DFT results

brucite Mg(OH)2 (space group P-3m1)
functional: HSE06
a: 3.152 Å
unit-cell parameter c: 4.811 Å
expt.: a = 3.13, c = 4.74 Å (brucite)